Simulation summary

When KCuPuS3 in Cmcm is calculated with DFT-r2SCAN, the electrons per atom (filled shells, K 3p) is 6.0, the band centre from the valence band top (filled shells, K 3p) is -13.77 eV, the electrons per atom (filled shells, Cu 3d) is 9.6, the band centre from the valence band top (filled shells, Cu 3d) is -2.20 eV, the electrons per atom (filled shells, Pu 6d) is 2.5 and the electrons per atom (filled shells, Pu 5f) is 5.1.
We ran DFT-r2SCAN on MgCdP2O7 in C2 and found that its electrons per atom (filled shells, Cd 4d) is 9.9, its band centre from the valence band top (filled shells, Cd 4d) is -6.05 eV, its electrons per atom (filled shells, P 3p) is 1.1, its band centre from the valence band top (filled shells, P 3p) is -5.41 eV, its electrons per atom (filled shells, O 2p) is 5.1 and its band centre from the valence band top (filled shells, O 2p) is -2.96 eV.
When Sc2Nb4Zn3C3 in C2/c is calculated with DFT-r2SCAN, the electrons per atom (filled shells, Sc 3d) is 1.8, the band centre from the Fermi level (filled shells, Sc 3d) is -2.17 eV, the electrons per atom (filled shells, Nb 4d) is 4.3, the band centre from the Fermi level (filled shells, Nb 4d) is -2.81 eV, the electrons per atom (filled shells, Zn 3d) is 9.9 and the band centre from the Fermi level (filled shells, Zn 3d) is -7.02 eV.
We ran DFT-r2SCAN on EuFeOSe in P4/nmm, tetragonal and found that its electrons per atom (filled shells, O 2p) is 4.7, its band centre from the Fermi level (filled shells, O 2p) is -3.26 eV, its electrons per atom (filled shells, Se 4p) is 4.7 and its band centre from the Fermi level (filled shells, Se 4p) is -4.11 eV.
We ran r2SCAN+rVV10 on Rb4Au6Se3S2 in P31m, trigonal and found that its electrons per atom (filled shells, S 3p) is 4.8 and its band centre from the valence band top (filled shells, S 3p) is -3.52 eV.
When Sc6AgGa2 in P42/mnm, tetragonal is calculated with DFT-r2SCAN, the electrons per atom (filled shells, Ga 4p) is 2.9 and the band centre from the Fermi level (filled shells, Ga 4p) is -2.03 eV.
When LaMg3Ag2 in P6/mmm is calculated with DFT-r2SCAN, the electrons per atom (filled shells, La 5d) is 2.7, the band centre from the Fermi level (filled shells, La 5d) is -1.38 eV, the electrons per atom (filled shells, La 4f) is 0.1, the band centre from the Fermi level (filled shells, La 4f) is -1.27 eV, the electrons per atom (filled shells, Ag 4d) is 9.8 and the band centre from the Fermi level (filled shells, Ag 4d) is -5.21 eV.
We ran r2SCAN+rVV10 on Y2Sc2BiSb in I4mm and found that its electrons per atom (filled shells, Y 4d) is 2.2, its band centre from the Fermi level (filled shells, Y 4d) is -2.03 eV, its electrons per atom (filled shells, Sc 3d) is 1.9, its band centre from the Fermi level (filled shells, Sc 3d) is -1.30 eV, its electrons per atom (filled shells, Bi 6s) is 1.6 and its band centre from the Fermi level (filled shells, Bi 6s) is -11.67 eV.